DFT results

At the rev-vdW-DF2 level, Al(hfac) adsorbed on Cu(111) (hfac: hexafluoroacetylacetonate) shows a smallest bond length between Al of the adsorbate and Cu of the surface of 2.41 angstrom, a d(Al–O) in the adsorbate of 1.82 angstrom, a d(O–C) in the adsorbate of 1.30 angstrom, a maximum C-C bond length within the adsorbate of 1.53 angstrom and a d(C–F) in the adsorbate of 1.35 angstrom.